Compound  Symmetry  Method  Remark  Result
Fe7Pt6  R-3m  r2SCAN meta-GGA  -  bulk modulus 211 GPa
L12 Cu3Au (221) surface  Pm-3m  RPBE  -  surface formation energy 1.0 J/m2
LaTaO4  Cmc21  DD-r²SCANH with spin-orbit coupling  -  bandgap difference (lowest direct − fundamental, DD-r2SCANH) 0.07 eV
Mg2SeS  I-42d  r²SCAN+rVV10  -  modulus of rigidity 19 GPa; Young's modulus 51 GPa
MgAl2O4 spinel  Fd-3m  DFT-LDA  -  total magnetic moment per atom 0.0 μ_B/atom
SrSnS3  Pnma  the study of doping limits (r²SCAN, against HSE06's band edges)  -  n-type doping limit below the CBM -0.222 eV; p-type doping limit above the VBM 0.36 eV
BaNb2V2O11  R-3m  r2SCAN meta-GGA  -  modulus of rigidity 42 GPa; Young's modulus 109 GPa
Ag2Ga2TeS3  C2  the study of doping limits (r²SCAN, against HSE06's band edges)  -  n-type doping limit below the CBM 0.56 eV; p-type doping limit above the VBM 0.18 eV; min(n-type doping limit below CBM, p-type doping limit above VBM) 0.18 eV
Mg8NiAl15O32  R-3m  r2SCAN meta-GGA  the magnetic order is undecided  largest atomic magnetic moment 0.83 μB; saturation magnetization 0.02 T; energy gain of the FM state over the most stable alternative spin configuration 0.0 meV per magnetic atom
schiavinatoite (NbBO4)  -  QSGW  -  calculated VBM–CBM gap 5.4 eV
Cd4Te3S  Pmm2  HSE06 with spin-orbit coupling where it matters, at 300 K  -  HSE06 density-of-states hole mass mdh 0.44 m0
Sr7GaTi6Ir2O24  P1  r2SCAN meta-GGA  -  volume per atom 12 Å3/atom